Within PET-OMat-S (machine-learned potential), Ti2Ni2GeSi3 (Pm) is found to have a lowest optical phonon at the zone centre (negative if imaginary) of -38.54 cm⁻¹.
KBeSb (P63mc) was studied in HSE06@PBE, where its calculated smallest direct gap equals 1.177 eV.
Within PET-OMat-S (machine-learned potential), ordered Hg0.5Zn0.5Te (No. 115) (-1.5% [001] uniaxial strain) is found to have a lowest optical phonon at the zone centre (negative if imaginary) of 31.64 cm⁻¹.
Within PBEsol, Fe3Ag (No. 221) (remark: without LO-TO splitting) is found to have a top optical phonon of 280 cm⁻¹.
Within PBE, TaMoN2Br2 (P-6m2) is found to have a density of states within about 0.2 eV of the Fermi level of 0.483 states/eV per atom.
A two-dimensional crystal of VReS4 was studied in PBE, where its electron affinity equals 4.5 eV.
Within RPBE, Ba3ZrTi2O9 (No. 99) (remark: doubtful: it includes the strain energy of another functional's geometry) is found to have an energy of formation of -2.9 eV per atom.
Within PBE, a two-dimensional crystal of WRe2S3Se3 (biaxial in-plane strain ε = -1%) is found to have an energy relative to the unstrained cell of 2.501 meV/atom and a mean in-plane stress, positive in tension of -1.323 N/m.
CsLaO2 (No. 99) was studied in MACE-MPA-0 (machine-learned potential) (remark: doubtful: it relaxed to a cell whose proportions differ from the given one's by over 8%), where its lowest optical phonon at the zone centre (negative if imaginary) equals 84.61 cm⁻¹.
Within PBE, HfTi3Si2Ge2 (No. 6) (-2% [100] uniaxial strain) is found to have a density of states within about 0.2 eV of the Fermi level of 0.292 states/eV per atom, an energy relative to the unstrained cell of 4.859 meV/atom and a uniaxial stress, positive in tension of -4.909 GPa.
Within r²SCAN+rVV10, ordered Sn0.5Ge0.5S2 (No. 164) is found to have a volume of 21 Å³ per atom.
InAl5P6 (No. 8) (-3% [010] uniaxial strain) was studied in PBE, where its longest distance from In to its first shell of neighbours equals 2.548 Å.
Within PBE, GeTi2O6 (No. 5) is found to have a shear modulus (Hill average) of 14.72 GPa, a Young's modulus (Hill average) of 29.82 GPa, a Poisson's ratio (Hill average) of 0.013, a longitudinal speed of sound in a polycrystal of 3.336 km/s and a transverse speed of sound in a polycrystal of 2.344 km/s.
PbHf2SiO8 (No. 3) was studied in PBE, where its mean distance from the Pb site to its 6 nearest neighbours equals 2.171 Å.
Within MACE-MPA-0 (machine-learned potential), Pb3Sn2S4Se (No. 8) is found to have an energy of formation of -0.5 eV per atom.
K2CaC2O6 (No. 166) (+3% [1-100] uniaxial strain) was studied in PBEsol, where its hole mass (harmonic mean over directions) equals 2.292 m_e, its energy relative to the unstrained cell equals 3.356 meV/atom and its uniaxial stress, positive in tension equals 2.718 GPa.
Pd4Bi3Sb (No. 187) was studied in MACE-MPA-0 (machine-learned potential), where its bulk modulus equals 85 GPa.
Al4TeSe2S (P3m1) (on the lattice of Ga4TeSe2S) was studied in HSE06@PBE, where its calculated smallest direct gap equals 1.986 eV.
Within PBE, hcp Al is found to have a lattice constant a of 2.857 Å, a lattice constant c of 4.706 Å, a density of 2.695 g/cm³, a mean distance to the nearest neighbour of 2.857 Å and a shortest distance from Al to another atom of 2.857 Å. Experiment gives Al (phase not stated) a density of 2.7 g/cm³ (4.2 K, 99.7% purity).
Within PBEsol, ordered Hf0.75Zr0.25O2 (No. 25) (-1.5% equibiaxial strain in (010)) is found to have a volume of 11 Å³ per atom.
portlandite CaH2O2 (+1.5% equibiaxial strain in (0001)) was studied in PBE+D3(BJ), where its hole mass (harmonic mean over directions) equals 1.270 m_e, its energy relative to the unstrained cell equals 1.549 meV/atom and its mean in-plane stress, positive in tension equals 1.900 GPa.
Within rSCAN, NaCl-type YSe is found to have a density of states within about 0.2 eV of the Fermi level of 0.494 states/eV per atom and a mean Fermi velocity of 8.557 10⁵ m/s.
TaBi2SbO10 (P4mm) (at 3 GPa) was studied in WC, where its calculated band gap equals 0.0 eV.
Ti2Ga (No. 194) was studied in PBE, where its density of states within about 0.2 eV of the Fermi level equals 1.203 states/eV per atom.
Within optB88-vdW, La2Zn17 (No. 166) is found to have a density of states within about 0.4 eV of the Fermi level of 0.278 states/eV per atom.
Within MACE-MPA-0 (machine-learned potential), Sr2TaSnO6 (No. 123) is found to have a lowest optical phonon at the zone centre (negative if imaginary) of 11.60 cm⁻¹.
Within PBEsol, KBaI2Br (No. 123) (remark: without LO-TO splitting) is found to have a top optical phonon of 161 cm⁻¹.
Within LDA, Ga3Al3Sb3Bi2As (No. 8) (at a pressure of 4.5 GPa) is found to have a calculated smallest direct gap of 0.757 eV.
PdGe2 (I4/mcm) was studied in PBEsol, where its volume equals 16 Å³ per atom.
Within PBEsol, CaZnO2 (No. 141) is found to have a lowest optical phonon at the zone centre (negative if imaginary) of -119.9 cm⁻¹.
Within PBEsol, anti-CdI2-type Ti2O ((0001)-plane biaxial strain: -4.5%, cell clamped out of plane) is found to have a density of states within about 0.2 eV of the Fermi level of 0.347 states/eV per atom.
ordered Hf0.5Zr0.5Cl4 (No. 3) was studied in SevenNet-0+D3(BJ) (machine-learned potential) (remark: without LO-TO splitting), where its top optical phonon equals 360 cm⁻¹.